Simulation summary

r2SCAN+rVV10 gives tetragonal intermetallic Rh2CuAl4 [#139] an average DOS within approximately ±0.2 eV of the Fermi level of 0.342 states/eV per atom.
MVS gives rhombohedral indium nitride (InN) [#160] an electron effective mass m* of 0.04 m_e. In experiments on InN (phase not stated), the electron mass is 0.07 m_e (low doping, approximate).
DFT (r2SCAN) gives tetragonal intermetallic Sc5Co4In [#123] a magnetic moment per atom of 0.16 Bohr magnetons per atom.
DFT (r2SCAN) gives beta-Mg2Si (+2.4% uniaxial strain along [111], other dimensions held) an elastic strain energy of 4.556 meV/atom and a uniaxial stress (tension positive) of 2.799 GPa.